## fragmentation of Rh(111)-bound SiN(C(CH3)(NCH3))(CH3) into adsorbed atomic silicon and adsorbed N,N'-dimethylacetamidinate (Me-amd), Me-amd: N,N'-dimethylacetamidinate
RPBE//rev-vdW-DF2 results
activation barrier relative to the adsorbed reactant: 0.72 eV

## reaction RuO(MeCp)* → RuO* + (MeCp)* on Ru(0001)
rev-vdW-DF2 results
remark: this method missed its lab check; DFT didn't follow the whole path
activation barrier relative to the adsorbed reactant: 1.13 eV

## H-elimination step cyclo[CH2CH2CH2CH2CH2CH2CH2CH]* → cyclo[CH2CH2CH2CH2CH2CH2CHCH]* + H* on an Ir(111) slab
RPBE//rev-vdW-DF2 results
activation barrier relative to the adsorbed reactant: 0.35 eV

## elementary step BH3* + * → BH2* + H* on Mo(321)
rev-vdW-DF2 results
remark: this method missed its lab check
activation barrier relative to the adsorbed reactant: 0.03 eV
apparent activation barrier, referenced to the gas-phase reactant: -2.85 eV

## the reaction Cu(CH3N(CH3)CH2CH(CH2)O)(dmap)* → Cu(dmap)* + CH3N(CH3)CH2CH(CH2)O* on Al-terminated θ-CuAl2(001), dmap: 1-dimethylamino-2-propoxide
rev-vdW-DF2 results
remark: this method missed its lab check; a bond is so stretched that an adsorbate may be little more than its pieces; the barrier may be too low, as DFT didn't follow the whole path
activation barrier relative to the adsorbed reactant: 0.16 eV